6H-zinc(II) sulfide (P6$_{3}$mc), initial space group P63mc, form 2; PET-OMAD-S (machine-learned potential); ΔE relative to P63mc (form 1): -0.35 meV/atom